Calculated properties

interstitial H near the interface of SiO<sub>2</sub> on Si<sub>0.5</sub>Ge<sub>0.5</sub>(001) strained to Si, site in a-SiO<sub>2</sub> at 5.6 Å from interface no. 1, bound to 1 O in the +1 state and to 1 Si in the -1 state by DFT (r2SCAN) (remark: one site in one model; shallow levels aren't counted; its depth differs with its charge) → stable charge with the Fermi level at the VBM of Si0.5Ge0.5 1 e, stable charge with the Fermi level at the CBM of Si0.5Ge0.5 -1 e
interstitial H near the interface of pseudomorphic Si<sub>0.5</sub>Ge<sub>0.5</sub> on Si(001), depth 8.1 Å in Si<sub>0.5</sub>Ge<sub>0.5</sub> from interface 1, 1 Ge + 1 Si neighbours for q = +1, 1 Si for q = -1 by DFT (r2SCAN) (remark: one site in one model; shallow levels aren't counted) → stable charge with the Fermi level at the VBM of Si0.5Ge0.5 1 e, stable charge with the Fermi level at the CBM of Si0.5Ge0.5 -1 e